Simulation summary

1. Nb4Al3Mo2 (P-3m1): DFT-HSE06 cell volume per atom 16 A^3/atom